Calculated properties

## U2O2Te in I4/mmm, (101) face, d_slab = 11.1 Å
DFT-r2SCAN results
magnetic moment per atom: 1.2 μB/atom

## ReCs2FBr5 in I4mm, (100) face, d_slab = 11.2 Å
DFT-HSE06 results
remark: not the ground state
magnetic moment per atom: 0.3 μB/atom

## SmSeO3Cl in Pnma, (010) surface, 3.6 Å film
DFT-r2SCAN results
magnetic moment per atom: 0.8 μB/atom

## LaScRu2O6 in R3
DFT-r2SCAN results
magnetic moment per atom: 0.2 μB/atom

## AlMnSi in Pnma, (010) face, d_slab = 4.5 Å
PBEsol+SOC results
remark: doubtful
magnetic moment per atom: 0.7 μB/atom

## Ni8Co3Fe in P-31m, (10-10) face, d_slab = 3.7 Å
HSEsol results
remark: doubtful: the cells may be in different spin or electronic states, so their differences needn't come from the stated change
magnetic moment per atom: 1.4 μB/atom

## RuMnSe2 in P-4m2, free-standing 2D crystal, layer count 4
r2SCAN+D3(BJ) results
remark: doubtful
magnetic moment per atom: 0.5 μB/atom

## MnFeB3 in Cmcm, (001) surface, 10.3 Å film
DFT-HSE06 results
magnetic moment per atom: 1.0 μB/atom